Calculated properties

Task: estimate the r2SCAN on r2SCAN+rVV10 geometries result for a surface O atom (bonded to 3 Hf, and to Hf of the adsorbate; 1.5 Å below the adsorbate-free surface's top heavy atom) beside the adsorbed product of the step O-H* + O-Hf(NEt2)3* → (O)2Hf(NEt2)2* + HNEt2 (earlier: Hf(NEt2)4 binds at O-H and loses NEt2 as HNEt2) on hydroxylated monoclinic HfO2(-111), with 2.3 terminal OH and 2.3 bridging OH per nm² (coverage 0.76 per nm²) (remark: the product may have lower forms).
Answer: Q_Bader of O (ground state) -1.37 e and Bader charge of O with the core hole (hole charge included) -0.83 e